Calculated properties

Al6 S1 Se5 [No. 156]; r²SCAN+D4; hole effective mass (harmonic mean over directions) 0.551 m₀
MgZrIrCo [P-43m]; MACE-MPA-0 (machine-learned potential); formation energy per atom -0.45 eV/atom
Al4 Ni1 Rh1 Ru2 [No. 99]; LDA; volume per atom 12.6 Å³/atom
At1 Ba2 Na1 O6 [No. 225]; PBEsol; ν_VRH 0.252; longitudinal wave speed cL in a polycrystal 4.665 km/s; speed of sound (shear waves, polycrystal) 2.686 km/s; ΘD (elastic) 359.0 K
C4H8N3O4As [No. 1], under an applied pressure of 1 GPa; rVV10; volume per atom 9.3 Å³/atom
Co1 Ni2 Pd1 Si4 [No. 6], +3% (001) biaxial strain; HSE06; calculated bandgap 0.00 eV
La2 P1 Pt8 [No. 38], uniaxial strain ε = +1.6% along [100]; PBEsol; calculated bandgap 0.00 eV
Au1 Rb1 Se2 Te1 [No. 15]; OFR2; conduction-band effective mass 0.36 m₀